## Bi4InGaSb2Te12 (Pm, monoclinic)
LDA results
atomic volume: 31.6 Å³ per atom

## Ge6STe5 (P1, triclinic), Cu_Ge center (site 4 of 6), 1 in 12
LDA results
substitution energy E_sub: 0.52 eV

## LiCaN (Pnma, orthorhombic), (010)-oriented surface, 7.3 Å film
TPSS results
computed direct band gap: 0.969 eV

## hexagonal gadolinium oxide, (0001)-oriented surface, 11.7 Å film
PBEsol results
EA: 2.86 eV
experimental value: Gd2O3 (Ia-3): electron affinity 2.5 eV

## Ta3NbSi4C8 (P3m1)
AM05 results
remark: doubtful: it includes the strain energy of another functional's geometry
ΔHf: 0.02 eV per atom

## chalcopyrite copper gallium diselenide, (110)-oriented surface, 10.0 Å film
HSEsol results
VBM depth below vacuum: 5.98 eV

## MgInAlO4 (R3m, rhombohedral)
PBEsol results
electron effective mass: 0.30 m₀

## 2H-tungsten disulfide (P63/mmc, hexagonal), two-dimensional crystal, 3 layers
vdW-DF2 results
cleavage energy Ecl: 0.33 J/m2

## SrAl2Si2 (P-3m1, trigonal), neutral Al_Si center, 30-atom cell
PBE results
mean radial shift ⟨Δr⟩ of the defect's first neighbours (negative if inward): 0.033 Å
maximum host-atom displacement Δr_max: 0.049 Å

## HfTe2, sheet
PBEsol results
vacuum work function: 4.77 eV

## Hf3SSe4Te (P3m1, trigonal), Sb_Te center, 1 in 4
vdW-DF-cx results
mean density of states in a window of roughly ±0.4 eV centred on EF: 0.192 states/eV per atom

## BiSbSe2Te (R3m)
PBE+D3(BJ) results
atomic volume: 28.8 Å³ per atom